Simulation summary

Crystal & Space group & Functional & Remark & Result \\
\hline
KBH$_4$S$_4$ & Cc & r²SCAN & - & density 1.53 g/cm³; cohesive energy 3.33 eV/atom \\
RbSrBr3 & R3c & r²SCAN & - & density 3.40 g/cm³; energy above competing phases 23 meV/atom; cohesive energy 3.55 eV/atom \\
GdScWO$_6$ & P$\bar{3}$1c & r2SCAN+U & the magnetic order is undecided & largest atomic moment 6.88 μB; magnetisation 0.69 T; lead of parallel spins over the best other order -0.1 meV per magnetic atom \\
FePd$_2$O$_6$ & P3 & r2SCAN+U & - & density 6.51 g/cm³; energy above competing phases 115 meV/atom; states at Fermi level 0.36 per eV per atom \\
BaAsCl & Pnma & GGA-PBE & - & volume 29.9 Å³/atom \\
MgFe$_2$P$_2$ & Pbcm & GGA-PBEsol & - & net magnetic moment 0.00 μB/atom \\
LiCoVSiO$_6$ & C2 & r2SCAN+U & - & lesser of the donor's d share of the valence edge and the acceptor's d share of the conduction edge 67 % \\
Cd2GeS4 & Fd-3m & r2SCAN+rVV10 & - & net magnetic moment 0.00 μB/atom \\